First-principles data

With harmonic transition-state theory on optB88-vdW//rev-vdW-DF2, we obtain for the surface reaction Ta(NH3)Cl4(a) → Ta(NH3)Cl3(a) + Cl(a) on the N termination of ε-TaN(10-11) (remark: the same calculation in rev-vdW-DF2 missed its lab check on barriers; the saddle is mainly another motion than the bond's breaking) a 200 °C forward rate constant, log10(k/s⁻¹) of 11.4, a 300 °C forward rate constant, log10(k/s⁻¹) of 11.7, a 400 °C forward rate constant, log10(k/s⁻¹) of 11.9 and a log₁₀(k_−1/s⁻¹), reverse step, per site with θ = 1 for each reacting adsorbate, T = 300 °C of 1.8. Calculations on the band of the antisymmetric Si-N stretch of NH bonded to two Si (mixed with the bend of NH bonded to two Si; motion of the slab's own bonds; 9 modes per cell) on β-Si3N4(0001) with 6.0 F and 6.0 NH per nm² (1.5 nm² supercell) with GGA-PBEsol yield a bond length averaged over the stretching bonds of 1.702 Å. With r²SCAN ΔSCF on HSE06 geometries, we obtain for an O atom (bonded to 2 Si at 1.61 to 1.64 Å with an angle of 153°; 0.4 Å into the amorphous SiO2 from the interface) in a stack of SiO2 on Si(110) (remark: atoms' shifts narrowly missed their lab check; one small model of the interface) an O 1s binding energy shift relative to the average inside the amorphous SiO2 of -0.96 eV. Calculations on Hf-for-Zr substitution at the (100)-plane 180° ferroelectric domain wall in o-phase (Pca2_1) ZrO2 (tetragonal mode preserved across the wall, polar layers in registry, charge state 0, defect at (0, 0, 0) in the nonpolar parent cell, one defect per 51 Å² of wall) with r²SCAN+rVV10 (remark: not checked against measurements) yield a magnitude of ΔE between the domains on either side of the wall of 0.000 eV. With binary-encounter-Bethe (BEB) theory on Hartree-Fock orbitals with an ωB97M-V threshold, we obtain for gaseous TaEtCl3 (name: trichloro(ethyl)tantalum) (remark: not checked against measurements; Hartree-Fock's electronic state may differ from DFT's) a total electron-impact ionization cross section Q_ion(50 eV) of 17.6 Å², a total electron-impact ionization cross section Q_ion(70 eV) of 18.6 Å², a total electron-impact ionization cross section Q_ion(100 eV) of 18.0 Å², a total electron-impact ionization cross section Q_ion(200 eV) of 14.1 Å², a total electron-impact ionization cross section Q_ion(500 eV) of 8.19 Å² and a total electron-impact ionization cross section Q_ion(1000 eV) of 4.94 Å². Calculations on Sb(Al) in Al3Sc in Pm-3m with PBEsol + defect scattering theory (remark: not checked against measurements) yield a residual resistivity per atomic percent in the dilute limit of 2.87 μΩ cm per at.%. With transition-state theory on HSE06-D3(BJ)//r²SCAN+rVV10, we obtain for the reaction O-H* + MoCp2H2 → O-MoH2(C5H5)* + CpH (MoCp2H2 = bis(cyclopentadienyl)dihydridomolybdenum) at a full inhibitor layer of bis(dimethylamino)dimethylsilane (bound by SiMe2(NMe2)2 + H* → SiC4H12N* + C2H7N; 1.8 per nm²), less one molecule per cell, on a-Al2O3 (7.2 OH/nm²) (cell footprint 1.11 nm², gas pressure set to 10 Pa) (remark: not checked against measurements; one patch of a glass that a learned potential made; the slab has a lower form; with estimated vibrations) an Arrhenius activation energy Ea with the adsorbed state as initial state, T = 250 °C of 2.14 eV, a log10 of the rate constant from the adsorbed state in s⁻¹ at 250 °C of -9.1, a common logarithm of the rate coefficient for the reverse process (per second) at 250 °C of 7.8 and a base-10 logarithm of the reactive sticking coefficient, 250 °C of -15.2. Calculations on a slab model of the orthorhombic Pca21 HfO2 (011) surface (free-standing, 8 cation layers) (polar c axis, bare surfaces, positive and negative faces defined by the polarization before relaxation) with LDA on r²SCAN+rVV10 geometries (remark: not checked against measurements) yield an E_rel of the parent crystal (reference: bulk monoclinic P21/c) of 48.6 meV per cation. Calculations on Ni(Si) in VSi2 in P6222 with GGA-PBEsol (remark: not checked against measurements) yield a defect formation energy relative to the lowest-energy Ni site at the V-rich limit where a native defect becomes spontaneous of 0.00 eV, a defect formation energy relative to the lowest-energy Ni site at the Si-rich limit where a native defect becomes spontaneous of 3.36 eV and a relative formation energy of Ni (most stable site = 0) at chemical potentials midway between the two limits of 0.70 eV. Calculations on Zr-substituted Cu(111) with 25% Zr in the first atomic layer with r²SCAN+rVV10 (remark: the added element's arrangement is assumed) yield a workfunction of 3.40 eV. Calculations on Ni_Mo defect in a free-standing 2H-MoTe2 monolayer with r²SCAN+rVV10 yield a most stable charge state for EF at midgap of 0.00 e. Calculations on dissociation of adsorbed C2H2 into CHC* and H* on Si-terminated TaSi2(10-12) with rev-vdW-DF2 yield a breaking C-H bond distance at the TS of 1.50 Å, a magnitude of the TS imaginary frequency with the slab atoms held fixed of 931 1/cm, a net Bader charge of the adsorbate at the transition state of -2.15 e and a ZPE difference between transition state and initial state of -0.16 eV. With GGA-PBEsol, we obtain for TiO2:La (rutile, 2 La_Ti + 1 V_O in 12 f.u.) (space group P1, lowest-energy configuration sampled, fully relaxed at zero pressure, a ≤ b in the parent rutile frame) (remark: not checked against measurements; the rutile cell is probably only metastable; the rutile cell is partly reconstructed; the rutile cell can't hold a distortion that may lower it) a unit cell parameter a of 4.502 Å, a length of lattice vector b of 4.710 Å, a c-axis length of 3.227 Å, a formula-unit volume of 34.01 Å³ and a maximum deviation from 90° of the angles between lattice vectors of 4.9 deg. With B3LYP-D4/C-PCM, we obtain for the transition state in the aqueous cleavage of the Ge-Ge bond of GeH(GeH3)2-GeH3 (a cluster model of germanium) by HF2⁻ (3 further explicit waters, etchant at 1 mol/L, direct path with no adduct; at this point: Ge-F forms, Ge-Ge breaks and H transfer) a Ge(central)–Ge(leaving) bond length of 3.150 Å, an imaginary frequency magnitude of 50 1/cm, a germanium–fluorine separation along the forming bond of 1.926 Å and a forming bond–leaving group bond angle of 178 deg. With r²SCAN+rVV10//rev-vdW-DF2, we obtain for SiO* → O* + Si* on O-precovered Mo(110) (10.7 O atoms/nm²) (1.12 nm² surface supercell) (remark: the same calculation in rev-vdW-DF2 missed its lab check on clean surfaces' barriers; the layer has a lower arrangement that the search missed; the saddle has no imaginary mode on a rigid slab; the layer rearranges into a higher form than its reference, and a lower one may exist) a transition-state energy relative to the adsorbed reactant of 0.74 eV, an activation barrier for the back reaction starting from separately adsorbed products of 1.15 eV and a transition-state energy relative to that on the clean surface, both referenced to the gas phase of 1.25 eV. Calculations on the N(i)–Ti(Si) complex in 4H-SiC in P63mc (4H polytype, charge -1, Cs symmetry, local vibrational mode: the 2nd highest of 4, an asymmetric Si-N-Ti stretch) with r²SCAN yield a kinetic energy distribution (KED) fraction for the N atom in the defect of 0.44, a kinetic energy fraction of the mode localized on a C neighbor at 1.38 Å from the defect N of 0.32, a kinetic energy fraction of the mode localized on a Si neighbor at 1.62 Å from the defect N of 0.13 and an angle between the c axis and the displacement of the defect N atom of 54 deg. Calculations on a cluster of 6 Co atoms on a WSe2 monolayer (unreacted with the surface) with r²SCAN+rVV10 (remark: this method missed its lab check; rests on an intact structure that is metastable against reacting with the surface) yield an energy of the heaped or upright form less the flat-lying form of -0.73 eV. With ωB97M-V//r²SCAN+rVV10, we obtain for the reaction PH2C(CH3)3(g) → PHC(CH3)3* + H* (dissociative adsorption; PHC(CH3)3 goes to the In atom and H to the P atom) at the two atoms of one dimer (bare In and bare P) on clean InP(001)-(2×4) in the mixed-dimer model (surface cell area 2.77 nm²) (remark: r2SCAN+rVV10 missed its lab check on barriers) a transition-state energy relative to the adsorbed state of 1.43 eV, a ΔETS with reactants at infinite separation as reference of 0.39 eV and a reverse activation energy of 1.30 eV. Calculations on the reaction HfCp(OMe)3 → Hf(C5H5)(OMe)2* + OMe* (HfCp(OMe)3 = (cyclopentadienyl)trimethoxohafnium) at a full inhibitor layer of (dimethylamino)trimethylsilane (bound by SiMe3(NMe2) → SiC5H14N* + ½ H2; 2.0 per nm²) on W(110) (clean surface) (1.48 nm² surface unit cell) with rev-vdW-DF2//r²SCAN+rVV10 (remark: not checked against measurements; a product has no bond to the surface, and might desorb; the inhibitors move aside, over an unknown barrier) yield a reaction energy to the adsorbed products, relative to the separated reactants of 0.83 eV. Calculations on the etch step (*Ge)SiCl3 + Cl(g) → *Ge• + SiCl4(g) (Cl• breaking the last Si-Ge back bond, from the Si side; once the site has reacted with 2 Cl2; Ge in place of three of the site's Si neighbours) on Si(100)-(2×1):Cl with one Cl on each dimer atom (surface unit cell of 1.18 nm²) with rev-vdW-DF2//r²SCAN+rVV10 (remark: not checked against measurements; includes the strain of a crowded layer; without the halogen atom's spin-orbit coupling) yield an energy of adsorption before the reaction step (negative if bound) of -0.49 eV. Calculations on the O-loss channel forming ReCl3⁻ in DEA to gaseous ReOCl3 with r²SCAN-D4//ωB97X-D3(BJ) (remark: not checked against measurements; a ground state's spin is unsure) yield a thermodynamic threshold (T = 0 K) of 4.35 eV. Calculations on V(Ga) in zinc-blende GaP (charge 0, spin 3/2, about Td symmetry, nucleus: Ga with 4 P at 2.36 to 2.38 Å, 2.36 Å from the atom with the most spin, mean of 12 alike) with PBEsol on HSE06 geometries yield an atomic spin population (Voronoi partitioning) of 0.018 electrons. With ωB97M-V//ωB97X-D3(BJ), we obtain for the gas-phase dissociative electron attachment e⁻ + NbOBr → NbO⁻ + Br (remark: not checked against measurements) a thermodynamic threshold (T = 0 K) of 2.72 eV. Calculations on an isolated pair of neutral Sn and W atoms (lowest electronic state found, relative to the separate atoms) with scalar-relativistic Hartree-Fock (remark: not checked against measurements; lacks spin-orbit coupling, which matters here) yield an energy relative to the separated atoms at R = 1.1 Å of 189.2 eV, an energy relative to the separated atoms at R = 1.2 Å of 126.4 eV, an energy relative to the separated atoms at R = 1.3 Å of 85.21 eV, an energy relative to the separated atoms at R = 1.4 Å of 57.96 eV, an energy relative to the separated atoms at R = 1.5 Å of 39.19 eV and an energy relative to the separated atoms at R = 1.6 Å of 26.35 eV.